Simulation summary

compound, space group, system, theory, remark, result
In4Al3N7, #119, -, PET-OMat-S (machine-learned potential), -, energy of formation -0.53 eV per atom
Sn3Ge13, #8, -, MS-B86bl, -, theoretical gap between filled and empty levels 0.000 eV
Nb4CrFeB4, P4/m, -, MACE-MPA-0 (machine-learned potential), -, bulk modulus 289 GPa
L21 ZrCo2Al, -, -, LDA, -, density of states within about 0.4 eV of the Fermi level 0.719 states/eV per atom; spin polarisation near the Fermi level 13.42 %; largest spin moment on one atom 0.369 μB
ZrSnS2Te2, #156, "antimony incorporated on the tin sublattice (next to 6 Te), 1/8 substitution", HSE, doubtful: it includes the strain energy of another functional's geometry, substitution energy 0.45 eV
In3AlN3As, #156, -, HSEsol, -, density of states within about 0.4 eV of the Fermi level 0.054 states/eV per atom
SrSn2Te3(11-20) surface, #164, 4.5-Å-thick slab, GGA-PBEsol, -, surface energy 0.29 J/m²
Hf5Zr3N4, Cm, -, r²SCAN, -, density 10.68 g/cm³; mean distance to the nearest neighbour 2.257 Å; lattice constant a 11.25 Å; lattice constant b 6.496 Å; lattice constant c 5.201 Å; β of the conventional cell 90.04 °
VMo3Ge5Si3, #6, "neutral antisite vanadium on the molybdenum sublattice (site 1 of 3), 24-atom simulation cell", GGA-PBEsol, -, density of states within about 0.4 eV of the Fermi level 0.355 states/eV per atom
SrMg2Rh, #63, -, r²SCAN+SOC, -, energy of formation -0.33 eV per atom
K2PdNiH6, #164, "iron incorporated on the nickel sublattice, 1/6 substitution", HSE, -, substitution energy 1.21 eV
ScTiRh, P4/nmm, -, HISS, -, density of states within about 0.4 eV of the Fermi level 0.437 states/eV per atom
Ti4Ni3, #148, -, r²SCAN, -, lattice constant a 11.42 Å; lattice constant c 5.113 Å
ZnMo2O7, #4, "tungsten incorporated on the molybdenum sublattice (site 1 of 2), 25% W doping", HISS+SOC, -, theoretical widest gap near the Fermi level 6.207 eV; theoretical gap between filled and empty levels 6.207 eV
SnSeTe(1 1 0) surface, #12, 11.4-Å-thick slab, TM, -, density of states within about 0.2 eV of the Fermi level 0.335 states/eV per atom
Ti4GaGeN2, #187, "lead incorporated on the gallium sublattice, 1/4 substitution", rev-vdW-DF2, -, density of states within about 0.4 eV of the Fermi level 0.540 states/eV per atom
Ru2CoNi2Al5(1 1 0) surface, #99, 8.3-Å-thick slab, HSEsol, -, work function 4.98 eV
Ag3TeS3, #11, -, mBEEF, -, density of states within about 0.4 eV of the Fermi level 0.210 states/eV per atom
YAgZrS4, #74, "arsenic incorporated on the sulfur sublattice (next to 1 Ag, 2 Y and 1 Zr), 1/16 substitution", AM05, doubtful: it includes the strain energy of another functional's geometry, substitution energy 2.90 eV
Mg2Ir2Al(1 0 0) surface, #71, 5.8-Å-thick slab, r²SCAN, -, mean distance to the nearest neighbour 2.554 Å; distance between the film's outermost nuclei 3.893 Å; shortest distance between two atoms 2.429 Å
TiW2Mn(1 0 0) surface, #129, 4.3-Å-thick slab, GGA-PBEsol, -, work function 4.61 eV
Hg4Zn6SeSTe8, #8, -, mBEEF, doubtful: it includes the strain energy of another functional's geometry, energy of formation -0.40 eV per atom
InGaSb2(1 0 0) surface, #31, 11.1-Å-thick slab, r²SCAN+SOC, doubtful: it includes the strain energy of another functional's geometry, surface energy 0.51 J/m²
Zr4ZnSb, #124, -, PET-MAD-S 1.6 (machine-learned potential), without LO-TO splitting, top optical phonon 249 cm⁻¹
Cd2Zn2Hg2S5Te, #1, -, PET-OMat-S (machine-learned potential), -, transverse speed of sound in a polycrystal 1.876 km/s; elastic Debye temperature 212.1 K
Pd2Bi(1 1 0) surface, #36, 10.1-Å-thick slab, GGA-PBEsol, -, surface energy 0.63 J/m²
CoGaGe(1 0 0) surface, #129, 9.8-Å-thick slab, BEEF-vdW, -, net moment 0.00 μB per atom
scheelite-type CsTcO4(0 0 1) surface, -, 7.0-Å-thick slab, HSE, -, surface energy 0.10 J/m²
Mo15Co, #221, "neutral antisite cobalt on the molybdenum sublattice (site 1 of 4), 32-atom simulation cell", PBEsol+DMFT, -, largest lasting moment of a d shell in the paramagnet 0.921 μB; largest instantaneous moment of a d shell 1.761 μB
Cu4Al4S4TeSe3, Pm, -, PET-MAD-S 1.6 (machine-learned potential), -, shear modulus (Hill average) 27.83 GPa; Young's modulus (Hill average) 73.50 GPa; highest zone-centre vibration of the computed cell 440.7 cm⁻¹; energy of mixing from CuAlSTe and CuAlSSe in the Ama2 structure 11.26 meV/atom; Poisson's ratio (Hill average) 0.321; longitudinal speed of sound in a polycrystal 4.942 km/s
SiSSe, #2, "chlorine incorporated on the sulfur sublattice, 1/12 substitution", r²SCAN+rVV10, -, net spin moment of the cell 1 μB; largest spin moment on one atom 0.276 μB
KLaTi2O6, #44, "neutral antisite lanthanum on the potassium sublattice, 40 atoms per supercell, pure elements as reference", r²SCAN, doubtful, defect formation energy -3.60 eV